Compound	Symmetry	Theory	Remark	Hole mass (harmonic mean over directions) [m_e]
MgZn4CdS6	#5	PBE+D3	-	0.409
ordered MoSSe0.25Te0.75	#8	GLLB-SC	doubtful: the gap is so narrow that the bands may be inverted	2.208